Si-site Co (site 3 of 7) in Ge₅Si₇ [Pmm2, orthorhombic] (site fraction 1/28) was studied in HSE06 (remark: doubtful: the run may have ended in a false, metastable or unconverged electronic or spin state), where its calculated gap between the highest occupied and lowest unoccupied levels equals 0.000 eV.

Pb-site Bi in alpha-plumbic oxide (site fraction 1/8) was studied in HSE06, where its calculated gap between the highest occupied and lowest unoccupied levels equals 0.000 eV.

Within OFR2, a neutral Xe interstitial defect in WMo₃Se₆Te₂ [P-6m2, hexagonal] (36 atoms/cell) is found to have a calculated gap between the highest occupied and lowest unoccupied levels of 0.164 eV.

Within HISS, a neutral vacant Sn site in calcium tin sulfide Ca₂SnS₄ [Pbam, orthorhombic] (28 atoms/cell) is found to have a calculated gap between the highest occupied and lowest unoccupied levels of 0.372 eV, a total spin magnetic moment of the cell of 4 μ_B and a maximum local spin moment of 0.713 μ_B.

Within DD-RSH-CAM, Re substituting for V in CaV2O6 [C2/m] (25% Re) is found to have a calculated gap between the highest occupied and lowest unoccupied levels of 2.980 eV, a total spin magnetic moment of the cell of 2 μ_B and a maximum local spin moment of 0.990 μ_B.

Within HSE06, a neutral vacant Sb site (site 1 of 4) in indium gallium aluminum antimonide InGa₄AlSb₆ [Cm, monoclinic] (36 atoms/cell) is found to have a calculated gap between the highest occupied and lowest unoccupied levels of 0.000 eV.

Within r2SCAN+rVV10, Ge-site In (next to 6 Se) in SnGeSSe₃ [P3m1, trigonal] (site fraction 1/6) is found to have a calculated gap between the highest occupied and lowest unoccupied levels of 0.000 eV.

Te-site Se in ordered Cd₀.₇₅Hg₀.₂₅Te [I-42m, tetragonal] (site fraction 1/16) was studied in LDA, where its calculated gap between the highest occupied and lowest unoccupied levels equals 0.132 eV.